First-principles data

- Al5As4Sb (Imm2), +1.2% biaxial strain in the (001) plane: GFN1-xTB (tight binding) ΔE vs. the undeformed cell 1.402 meV per atom, average in-plane normal stress (+ tensile, − compressive) 0.805 GPa
- cubic AuV3N (Pm-3m, #221): GGA-PBEsol cell volume per atom 12.1 Å3/atom